r²SCAN run on tetragonal IrO₂ in P4₂/mnm, #136, Clᵢ migration, in its stable configuration Cl displaces O and occupies its site, at the highest-energy transition state for 3D diffusion, Cl coordinated by 3 Ir and 6 O, host O off its regular sites finished: Bader charge on Cl = -0.25 e, Cl Bader volume = 14.1 Å^3
r²SCAN on r²SCAN+rVV10 geometries run on fluorinated m-HfO₂(1̄11) at a coverage of 18.3 F atoms nm⁻², Cl atom (bonded to Ta, and to Hf of the surface) of intact adsorbed TaCl5, adsorbed at an areal density of 0.76/nm² (remark: the surface is metastable, as it has a lower form; partly dissociated, with a bond stretched by over 18%; a bond of the surface opens) finished: ground-state Bader charge of Cl = -0.60 e, Bader charge on core-ionised Cl, counting the hole's positive charge = 0.07 e, adsorbate's uptake of Bader electrons in response to core ionisation (overstates the charge transfer) = 0.21
r²SCAN on r²SCAN+rVV10 geometries run on Si(111), with one F on each top Si atom, Cl atom (in BCl2; bonded to B; one of 2 alike) of reacted BCl3 (split into BCl2F (with F from the slab, with no bond to the surface) and Cl (on Si)), coverage 0.87 per nm² (remark: an idealized termination; other products may be lower) finished: ground-state Bader charge of Cl = -0.69 e, Bader charge on core-ionised Cl, counting the hole's positive charge = 0.09 e, adsorbate's uptake of Bader electrons in response to core ionisation (overstates the charge transfer) = 0.11
r²SCAN on r²SCAN+rVV10 geometries run on bare w-ZnO(101̄0), Cl atom (bonded to 2 Zn of the surface) of the adsorbed product of the step SiCl3* → SiCl2* + Cl* (earlier: Si2Cl6 dissociates at its bond to SiCl3; SiCl3 = trichlorosilyl), adsorbed at an areal density of 0.75/nm² (remark: the product may have lower forms) finished: ground-state Bader charge of Cl = -0.60 e, Bader charge on core-ionised Cl, counting the hole's positive charge = 0.07 e, adsorbate's uptake of Bader electrons in response to core ionisation (overstates the charge transfer) = 0.28
r²SCAN on r²SCAN+rVV10 geometries run on bare m-ZrO₂(1̄11) surface, Cl atom (bonded to 2 Zr of the surface) of reacted SiMeCl3 (split into CH3Cl2Si (on O and Zr) and Cl (on Zr)), adsorbed at an areal density of 0.75/nm² (remark: other products may be lower) finished: ground-state Bader charge of Cl = -0.73 e, Bader charge on core-ionised Cl, counting the hole's positive charge = 0.00 e, adsorbate's uptake of Bader electrons in response to core ionisation (overstates the charge transfer) = 0.23
r²SCAN on r²SCAN+rVV10 geometries run on bare (0001) surface of α-Al₂O₃, Cl atom (bonded to Al of the surface) of the adsorbed product of the step SiCl3* → SiCl2* + Cl* (earlier: Si2Cl6 dissociates at its bond to SiCl3; SiCl3 = trichlorosilyl), adsorbed at an areal density of 0.73/nm² (remark: the product may have lower forms) finished: ground-state Bader charge of Cl = -0.81 e, Bader charge on core-ionised Cl, counting the hole's positive charge = 0.03 e, adsorbate's uptake of Bader electrons in response to core ionisation (overstates the charge transfer) = 0.16
r²SCAN on r²SCAN+rVV10 geometries run on pristine β-Si₃N₄(0001), Cl atom (in Cl2Si; bonded to Si) of the adsorbed product of the step SiCl3* → SiCl2* + Cl* (earlier: Si2Cl6 dissociates at its bond to SiCl3; SiCl3 = trichlorosilyl), adsorbed at an areal density of 0.67/nm² (remark: the surface is metastable, as it has a lower form; the product may have lower forms) finished: ground-state Bader charge of Cl = -0.70 e, Bader charge on core-ionised Cl, counting the hole's positive charge = 0.02 e, adsorbate's uptake of Bader electrons in response to core ionisation (overstates the charge transfer) = 0.22
r²SCAN run on cubic TiC in Fm3̄m, #225, Cl bound to the Ti vacancy, Cl surrounded by 5 Ti and 6 C, with matrix C pushed off the regular sites finished: Bader charge on Cl = -0.79 e, Cl Bader volume = 14.9 Å^3
r²SCAN on r²SCAN+rVV10 geometries run on clean Al(111), Cl atom (bonded to Al of the surface) of reacted Si2Cl6 (split into Cl5Si2 (on Al) and Cl (on Al)), adsorbed at an areal density of 0.91/nm² (remark: other products may be lower) finished: ground-state Bader charge of Cl = -0.81 e, Bader charge on core-ionised Cl, counting the hole's positive charge = -0.10 e, adsorbate's uptake of Bader electrons in response to core ionisation (overstates the charge transfer) = 0.39
r²SCAN on r²SCAN+rVV10 geometries run on clean GaN(101̄0) slab, Cl atom (bonded to Hf, and to Ga of the surface; one of 4 alike) of intact adsorbed HfCl4, adsorbed at an areal density of 1.01/nm² finished: ground-state Bader charge of Cl = -0.65 e, Bader charge on core-ionised Cl, counting the hole's positive charge = 0.03 e, adsorbate's uptake of Bader electrons in response to core ionisation (overstates the charge transfer) = 0.27, spread of the Cl 2p3/2 initial-state shifts across like atoms (highest minus lowest) = 0.17 eV
r²SCAN on r²SCAN+rVV10 geometries run on (111) surface of TiN with a full NH overlayer where the next nitrogen layer would lie, Cl atom (bonded to Zr; accepting an H bond from N; one of 4 alike) of intact adsorbed ZrCl4, adsorbed at an areal density of 1.08/nm² (remark: an idealized termination) finished: ground-state Bader charge of Cl = -0.65 e, Bader charge on core-ionised Cl, counting the hole's positive charge = 0.02 e, adsorbate's uptake of Bader electrons in response to core ionisation (overstates the charge transfer) = 0.44
r²SCAN on r²SCAN+rVV10 geometries run on pristine NiSi(010) in the Pnma setting with b as the smallest lattice parameter, Cl atom (bonded to Si) of intact adsorbed SiCl2, adsorbed at an areal density of 0.89/nm² (remark: the thin slab distorts; the surface is metastable, as it has a lower form; at best metastable, as a reacted form is lower) finished: ground-state Bader charge of Cl = -0.75 e, Bader charge on core-ionised Cl, counting the hole's positive charge = -0.07 e, adsorbate's uptake of Bader electrons in response to core ionisation (overstates the charge transfer) = 0.80
r²SCAN run on added chlorine atom in amorphous W₂C, in one cell, at the highest saddle of the easiest endless path, with nearby atoms W 2.28, W 2.35, W 2.35, W 2.40, C 2.41, C 2.48, W 2.88 Å away (remark: a learned potential made the glass) finished: Cl Bader charge = -0.73 e, Cl partial volume (approx.) = 20.5 Å^3, maximum host-atom displacement (W atom) = 0.82 Å
r²SCAN on r²SCAN+rVV10 geometries run on hydroxylated rutile SnO2(110), with 4.7 terminal OH and 4.7 bridging OH per nm², Cl atom (in Cl5Si2; bonded to Si; one of 5 alike) of the adsorbed product of the step O-H* + Si2Cl6 → O-Si(SiCl3)Cl2* + HCl (SiCl3 = trichlorosilyl), coverage 0.78 per nm² (remark: the product may have lower forms) finished: ground-state Bader charge of Cl = -0.73 e, Bader charge on core-ionised Cl, counting the hole's positive charge = 0.02 e, adsorbate's uptake of Bader electrons in response to core ionisation (overstates the charge transfer) = 0.07, spread of the Cl 2p3/2 initial-state shifts across like atoms (highest minus lowest) = 0.29 eV
r²SCAN on r²SCAN+rVV10 geometries run on Cl:Si₀.₅Ge₀.₅(100)-(2×1) with both atoms of every dimer singly Cl-terminated, surface Cl atom (bonded to In of the adsorbate; 1.5 Å above the adsorbate-free surface's top heavy atom) beside reacted InMe3 (split into CH3ClIn (with Cl from the slab, on Si) and C2H6 (with no bond to the surface)), adsorbed at an areal density of 0.82/nm² (remark: one random arrangement of the alloy; other products may be lower) finished: ground-state Bader charge of Cl = -0.61 e, Bader charge on core-ionised Cl, counting the hole's positive charge = 0.07 e
r²SCAN on r²SCAN+rVV10 geometries run on α-cristobalite SiO₂(101) surface with 4.9 single silanol groups per nm², Cl atom (in C6H18Cl2GeSbSi2; bonded to Ge; accepting an H bond from O; one of 2 alike) of the adsorbed product of the step O-GeCl3* + Sb(SiMe3)3 → O-GeCl2(Sb(SiMe3)2)* + SiMe3Cl (earlier: GeCl4 binds at O-H and loses Cl as HCl), adsorbed at an areal density of 0.61/nm² (remark: the product may have lower forms) finished: ground-state Bader charge of Cl = -0.56 e